## HfO2 in No. 29, Y_Hf-F_O, charge -1, spin 1/2, on the O site with 3 Hf at a mean 2.10 Å, about C1 symmetry, nucleus: Hf with 7 O at 2.04 to 2.27 Å, 5.75 Å from the atom with the most spin
HSE06 results
remark: hardly checked against measurements for such a metal; this charge is never the stable one; the electron may be partly the host's own; the orbital term is left out, and may be large; the isotropic part lacks core polarization
¹⁷⁷Hf principal hyperfine coupling constant (smallest in magnitude): 14.1 MHz
principal component of A(¹⁷⁷Hf) with the second-largest magnitude: 14.6 MHz
hafnium-177 hyperfine interaction tensor eigenvalue farthest from zero: 15.5 MHz